First-principles data

According to B2GP-PLYP-D3(BJ)//ωB97X-D3(BJ), the gas-phase dissociative ionization e⁻ + MoMeCl3 → MoMeCl2⁺ + Cl + 2 e⁻ (remark: not checked against measurements) has a thermochemical reaction threshold ΔE(0 K) of 12.13 eV.

At the LAK on r2SCAN geometries level, an O atom (bonded to 2 In and 1 Ga; 3.98 Å from the defect) at an O vacancy (charge +2; the missing O was bonded to 1 In, 1 Ga and 1 Zn; nearest metals In at 2.4 Å, Zn at 2.5 Å, Ga at 3.0 Å, Ga at 3.4 Å and Zn at 3.8 Å) in amorphous InGaZnO4 of low density (4.75 g/cm³) (remark: such values missed their lab check; a learned potential made the glass; includes a lasting rearrangement of the glass) shows a C_Q (e²qQ/h) of ¹⁷O of 4.22 MHz.

At the r2SCAN+rVV10 level, a full inhibitor layer of (dimethylamino)trimethylsilane (bound by SiMe3(NMe2) + H* → SiC3H9* + C2H7N) on Si(100)-(2×1):OH,H (one pair per dimer, OH confined to one side of the dimer row) (1.18 nm² surface unit cell, packing density 3.4 molecules/nm²) shows a mean Si–O bond distance between adsorbate and surface of 1.66 Å, a mean Bader (QTAIM) charge of a molecule's largest adsorbed fragment of 0.84 e and a change in surface dipole moment per simulation cell from the uninhibited surface (positive when its positive end faces outward) of 0.23 e Å.

According to LAK on r2SCAN geometries, an In atom (bonded to 6 O at 2.04 to 2.33 Å) in non-crystalline In–Ga–Zn oxide with [In]:[Ga]:[Zn] = 2:3:1 (pristine structure from quench run 1) (remark: such values missed their lab check, which had only other elements; a learned potential made the glass; the sign means little, as η is near 1) has a ¹¹⁵In C_Q of -162 MHz.